monoclinic molybdenum diphosphide [C2/m] (pressure: 6 GPa) was studied in r2SCAN, where its volume per atom equals 14.2 Å³ per atom.
trigonal CsTiO6Br [P312] was studied in LDA, where its volume per atom equals 15.9 Å³ per atom.
Within r2SCAN, tetragonal ZrTiSi [I4/mmm] (remark: without LO-TO splitting) is found to have a highest phonon wavenumber at q = 0 (without LO–TO splitting) of 339 1/cm.
Within PBEsol, cubic aluminum orthotantalate [F-43m] is found to have a static relative permittivity of 3.6.
Within rVV10, trigonal ordered Hf0.2Zr0.8Se2 [P-3m1] is found to have an enthalpy of formation of -1.31 eV atom⁻¹.
Within PBEsol, monoclinic CsBeAs [C2/m] is found to have a bulk modulus B0 of 25 GPa.
In2Al3N5 [R3m] (+2% biaxial strain in the (0001) plane) was studied in r2SCAN, where its static relative permittivity equals 10.2.
Within r²SCAN+SOC, tetragonal HfTiIr2Cu2Ga2 [P-4m2] is found to have a N(E) within ~0.2 eV of EF of 0.641 states/eV per atom.